| compound | symmetry | case | method | remark | result | experiment |
|---|---|---|---|---|---|---|
| Sc2AsPO8 | I-4m2, #119 | +3% uniaxial strain along [100] | HSE06 | - | computed E_gap 5.72 eV | - |
| Pb2SiGe3 | P3m1 | +1% biaxial strain in the (0001) plane | PBE | - | lattice strain perpendicular to the (0001) planes -0.625 % | - |
| ScInAl2O6 | P-3m1, #164 | at 6 GPa | HSE06 | - | computed min. direct gap 5.028 eV | - |
| HfSiC2 | P63mc, #186 | - | LDA | - | computed E_gap 0.95 eV | - |
| wurtzite AlN | P63mc, #186 | - | vdW-DF-C09 | - | lowest optical phonon frequency at Γ (imaginary shown as negative) 231.7 1/cm | - |
| zinc-blende WC | - | - | PBE | - | incompressibility 263 GPa | WC (WC-type (Bh), P-6m2): bulk modulus = 384 GPa (given as compressive modulus) |
| Hg6SeS2Te3 | P31m, #157 | - | PET-OMat-S (machine-learned potential) | - | formation enthalpy -0.13 eV atom⁻¹ | - |
| Mo3CrN4 | C2/m, #12 | at 5 GPa | LDA | - | density of electronic states g(E) within roughly 0.4 eV on either side of the Fermi level 0.547 states/eV per atom; largest atomic spin magnetic moment 0.688 Bohr magnetons | - |
| CuZn | P4/mmm, #123 | - | SCAN | - | computed E_gap 0.00 eV | CuZn (Pm-3m): band gap = 0 eV (metallic, no gap) |
| K4ZnP2 | R-3m, #166 | +1% biaxial strain in the (0001) plane, other dimensions held | PBEsol | doubtful | ⟨ε_∞⟩ 4.742; long-wavelength index of refraction (isotropic average) 2.178 | - |
| AlBAs2 | Amm2, #38 | - | PBE+D3(BJ) | - | V/N 20.8 Å3/atom | - |
| TiSn5N8 | F-43m | - | PBEsol | - | V/N 12.8 Å3/atom | - |